Calculated properties

Within r2SCAN meta-GGA, an In atom (with a share of the trapped electrons; neighbours O at 2.08, 2.27 and 2.52 Å; nearest metal Ga at 2.68 Å; 3.38 Å from the defect) at an O vacancy holding one H (charge -1; as H on metal; the missing O was bonded to 2 In, 1 Ga and 1 Zn; nearest metals Zn at 1.9 Å, Ga at 2.0 Å, In at 2.6 Å, In at 2.8 Å and Ga at 3.2 Å) in amorphous InGaZnO4 with a low mass density of 5.53 g cm⁻³ (remark: not checked against measurements; a learned potential made the glass; metals trap two of the electrons, and in HSE06 such forms are almost never as stable as charge +1; without the cell's charged background, about 0.2 eV higher per unit of positive charge; with the core hole its sign may differ) is found to have an In 1s binding energy shift without final-state effects, relative to the In average in the defect-free film of 0.22 eV and an initial-state In 1s core-level binding energy shift relative to the same atom in the defect-free structure of 0.17 eV.